| crystal | symmetry | case | theory | remark | result | observed |
|---|---|---|---|---|---|---|
| CuPtO2 | Pmna | temperature: 300 | HSE06 hybrid DFT | without scattering by spins | phonon thermal conductivity in the direction of highest conductivity at room temperature from HSE06 Boltzmann transport calculations 72.02 W/m-K; directionally averaged lattice thermal conductivity κL of the isotopically pure crystal at room temperature from the HSE06 phonon BTE 68.49 W/m-K; κL along a at room temperature (HSE06, BTE) 72.02 W/m-K; b-axis lattice thermal conductivity at room temperature (HSE06, phonon BTE) 56.61 W/m-K; lattice thermal conductivity along the c axis at room temperature (BTE, HSE06) 71.52 W/m-K | - |
| Sr₅La₁₉Bi₃S₂₉ | P1 | - | r2SCAN meta-GGA | - | V/N 25 Å^3/atom | - |
| Sc₂Hf₅N₈ | I4/mmm | - | r2SCAN meta-GGA | - | magnetization M 0.0 μB per atom | - |
| GdMnNiCu₃ | Amm2 | (100) surface plane | r2SCAN meta-GGA | - | γ_surf 1.6 J m⁻² | - |
| K₂TlP₇ | Cc | - | r2SCAN meta-GGA | - | high-frequency dielectric constant ε∞ (r2SCAN) 5.98 | - |
| Ir₃In₃Ge₄ | Im-3m | (211) surface plane | r2SCAN meta-GGA | - | WF 4.4 eV | - |
| ottemannite Sn₂S₃ | - | - | r²SCAN+rVV10 | - | lattice contribution to the thermal conductivity along a at room temperature (Boltzmann transport, r2SCAN functional) 0.97 W/m-K; b-axis lattice thermal conductivity at room temperature from the Boltzmann transport equation with r2SCAN 4.51 W/m-K; c-axis phonon thermal conductivity κph at room temperature (Boltzmann transport equation, r²SCAN meta-GGA) 0.77 W/m-K; phonon mean free path at 50% cumulative lattice thermal conductivity at room temperature (BTE, r2SCAN) 13.9 nm; direction-averaged phonon thermal conductivity of the isotopically pure crystal at room temperature from the Boltzmann transport equation with r2SCAN 2.13 W/m-K; Γ_4ph/Γ_total of heat-carrying phonons at room temperature (r2SCAN, BTE) 11.7 % | - |
| Ni₃Si₂ | Cmcm | - | r2SCAN meta-GGA | - | formation energy per atom -0.4 eV/atom | Ni3Si2 (orthorhombic, Cmc21): formation enthalpy -224 kJ/mol (298 K) |
| TiNb₆V₄O₁₄ | C2/c | - | r²SCAN+U | - | K0 187 GPa | - |
| Ni₂BeSi₃ | P-4m2 | - | r2SCAN meta-GGA | - | V/N 12 Å^3/atom | - |
| Ag₂Hg | Immm | (100) surface plane | r2SCAN meta-GGA | - | WF 4.3 eV | - |
| LaAlS₃ | Pnma | - | r2SCAN meta-GGA | - | K0 86 GPa | - |
| Cs₂TlInSb₂ | P-1 | temperature: 300 | r²SCAN+rVV10 | - | κL along the highest-κ direction at room temperature (r2SCAN, BTE) 0.67 W/m-K; direction-averaged phonon thermal conductivity of the isotopically pure crystal at room temperature from the Boltzmann transport equation with r2SCAN 0.58 W/m-K; Γ_4ph/Γ_total of heat-carrying phonons at room temperature (r2SCAN, BTE) 8.5 %; phonon mean free path at 50% cumulative lattice thermal conductivity at room temperature (BTE, r2SCAN) 14.4 nm; lattice contribution to the thermal conductivity along a at room temperature (Boltzmann transport, r2SCAN functional) 0.57 W/m-K; b-axis lattice thermal conductivity at room temperature from the Boltzmann transport equation with r2SCAN 0.62 W/m-K | - |
| Cs₄CdTe₃ | P2₁3 | - | r²SCAN+rVV10 | - | modulus of elasticity in shear 3 GPa; E-modulus 8 GPa | - |
| Au₃Si₄P₄H | R3m | - | DFT (PBEsol) | - | V/N 20 Å^3/atom | - |
| Al₂Mo₃N₆ | P6₃/mcm | (0001) surface plane | r²SCAN+rVV10 | - | WF 3.4 eV | - |
| Ba₅Pd₄S | P-4m2 | (001) surface plane | r2SCAN meta-GGA | - | WF 2.1 eV | - |
| AgInGeTe₄ | I-4 | - | HSE06 hybrid DFT | - | calculated band-gap energy 1.6 eV | - |
| RbBiF4 | Pnma | - | r2SCAN meta-GGA | - | high-frequency dielectric constant ε∞ (r2SCAN) 2.78 | - |
| BiCu₂O₂(PO₄) | Pnma | element: O | HSE06, with a core hole and no reference | - | site-averaged oxygen 1s XPS binding energy by the HSE06 core-hole method 527.64 eV | - |
| Cu₆BeAl | Fm-3m | - | r2SCAN meta-GGA | - | modulus of elasticity in shear 44 GPa; E-modulus 121 GPa | - |
| Cs₂MgTiMo₄O₁₆ | P-1 | (001) surface plane | r2SCAN meta-GGA | may be polar | γ_surf 0.7 J m⁻² | - |
| ZnGa₂N₂ | R-3m | - | r2SCAN meta-GGA | - | density 6.61 g/cm^3; cohesive energy of the solid 3.51 eV/atom | - |
| V₂O₅ | P4₂/m | - | r²SCAN+U | - | magnetization M 0.0 μB per atom | - |